Simulation summary

| Compound | System | Method | Remark | Result |
|---|---|---|---|---|
| Mo(110) (clean surface) | surface Mo atom (bonded to H and 10 Mo, and to C of the adsorbate; level with the adsorbate-free surface's top heavy atom) beside reacted thiophene (rearranged), adsorption density 0.89 nm⁻² | PBEsol ΔSCF on r2SCAN+rVV10 geometries | its lab check passed, but had no case like this; other products may be lower | core-level Mo 3d5/2 binding energy (from the Fermi level, calibrated to one measured line) 227.83 eV; core-level Mo 3d5/2 binding-energy shift (relative to the substrate's own line) -0.07 eV |
| Si(111) surface with each outermost Si atom capped by one H atom | Mo atom (in Cl2HMoO2; bonded to 2 O, H and 2 Cl, and to Si of the surface) of reacted MoO2Cl2 (split into Cl2MoO (on H and Si) and O (on Si)), adsorption density 0.87 nm⁻² | r2SCAN ΔSCF on r2SCAN+rVV10 geometries | its lab check passed, but had no case like this; its calibration, in a metal, may not carry over; other products may be lower; less sure, as electrons probably drifted into a level that the hole pulls down; less sure for a transition metal in a compound | core-level Mo 3d5/2 binding energy (from the vacuum level of the adsorbate-free surface, calibrated to one measured line) 234.75 eV |